DFT results

## NbFeNi2 (space group I4/mmm)
DFT (PBEsol) results
remark: without LO-TO splitting
highest Γ-point phonon frequency: 253 cm^-1

## PtSnS (space group Pca21)
SevenNet-0 (machine-learned potential) results
mean atomic volume: 19.8 A^3/atom